1. PbRb₂Br₂I₂ (space group I4/mmm): HSE06 volume 46.8 Å³ per atom